Computed values

Ba3HfO5 in I-42m, (001) surface by r2SCAN meta-GGA -> surface energy per unit area 0.39 J m-2
Be1 Ge1 Mg1 O4 in Pnma, orthorhombic, (101) facet by r2SCAN meta-GGA -> surface energy per unit area 1.53 J m-2
barium gallium oxide BaGa4O7 in C2/c, monoclinic, (110) facet by r2SCAN meta-GGA -> surface energy per unit area 1.07 J m-2
indium bismuth telluride In3BiTe in P2_1/m, monoclinic, (10-1) facet by r2SCAN+rVV10 -> surface energy per unit area 0.34 J m-2
Ti16NbRu15 intermetallic in Fm-3m, cubic, (111) facet by r2SCAN meta-GGA -> surface energy per unit area 2.87 J m-2
ilmenite-type calcium metaplumbate, (0001) facet by r2SCAN meta-GGA -> surface energy per unit area 0.95 J m-2
Sr21Gd2O24 in P2/m, (40-1) surface by r2SCAN meta-GGA -> surface energy per unit area 0.64 J m-2
Ge12 O47 Si12 Te1 in P1, triclinic, (1-11) facet by r2SCAN meta-GGA -> surface energy per unit area 1.05 J m-2
germanium disulphide in I-42d, tetragonal, (101) facet by r2SCAN meta-GGA -> surface energy per unit area 0.06 J m-2
Pd3S8 in R-3, (21-31) surface by r2SCAN meta-GGA -> surface energy per unit area 0.39 J m-2
trinickel boride in Pnma, orthorhombic, (001) facet, spin polarisation off by r2SCAN meta-GGA -> surface energy per unit area 2.54 J m-2
Sc5 Se4 Te4 in R3m, rhombohedral, (10-11) facet by r2SCAN+rVV10 -> surface energy per unit area 0.62 J m-2